aluminum nitride, substitutional Mg impurity at the Al site next to a substitutional Ge impurity at the Al site (MgAl–GeAl), in the q = 0 charge state / r2SCAN (remark: such values missed their lab check) / initial-state N 1s ΔBE referenced to the defect-free host (1 atom, distance to defect center 3.4 Å, algebraic minimum over 2 nonequivalent sites at that distance) -0.80 eV / initial-state N 1s core-level shift (CLS, binding-energy scale) from pristine bulk for one atom in the shell 3.4 Å from the defect center, higher in value of the shell's 2 site classes 0.02 eV